Calculated properties

At the r²SCAN+rVV10 level, γ-InSe (R3m) with Zn on 6.25% of the In sites (1.1×10²¹ cm⁻³) (bulk layered crystal, periodic array of neutral dopants, site beside 3 Se and 1 In (in its layer's lower half, along z), at the undoped r2SCAN+rVV10 lattice, a competing form, moved to the site beside 3 Se and 1 In (in its layer's upper half, along z), site symmetry 3m) (remark: not checked against measurements) shows an energy relative to the preferred form with site symmetry 3m of 0.01 eV, a mean nearest-neighbor distance of Zn of 2.516 Å, a shortest nearest-neighbor distance of Zn of 2.467 Å, a longest nearest-neighbor distance of Zn of 2.664 Å and a displacement of Zn from the lattice site of 0.14 Å.